Calculated properties

[a mean-field microkinetic model on r2SCAN+rVV10//rev-vdW-DF2 (worse than guessing on published processes)] thermal ALD of Ru on Ru(0001) from Ru(chd)(CO)3, then chd, doses: 10 Pa for 2 s then 100 Pa for 10 s, with 5 s purges, chd: 1,3-cyclohexadiene (remark: this model missed its lab check; the model has no sink for the precursor's carbon, so any that stays limits growth; unlimited, CVD-like growth from an endless supply of gas, with solid C favoured): net growth per cycle of ruthenium at a deposition temperature of 100 °C = 0.19 atoms/nm², net growth per cycle of ruthenium at a deposition temperature of 200 °C = 3.0 atoms/nm², net growth per cycle of ruthenium at a deposition temperature of 300 °C = 440 atoms/nm², net growth per cycle of ruthenium at a deposition temperature of 400 °C = 8100 atoms/nm²
[a mean-field microkinetic model on rev-vdW-DF2 (worse than guessing on published processes)] thermal ALD of RuSi on Ru/Si-terminated CsCl-type RuSi(110) from Ru(C6H6)(chd), then SiH4, doses: 10 Pa for 2 s then 100 Pa for 10 s, with 5 s purges, chd: 1,3-cyclohexadiene (remark: this model missed its lab check; growth from the precursor alone may be false; the model has no sink for the precursor's carbon, so any that stays limits growth; no growth of RuSi, with solid SiC favoured; that may be false, as this functional puts deposition too far uphill): net growth per cycle of ruthenium at a deposition temperature of 100 °C = 0.00 atoms/nm², net growth per cycle of silicon at a deposition temperature of 100 °C = 0.00 atoms/nm², net growth per cycle of ruthenium at a deposition temperature of 200 °C = 0.00 atoms/nm², net growth per cycle of silicon at a deposition temperature of 200 °C = 0.00 atoms/nm², net growth per cycle of ruthenium at a deposition temperature of 300 °C = 0.00 atoms/nm², net growth per cycle of silicon at a deposition temperature of 300 °C = 0.00 atoms/nm²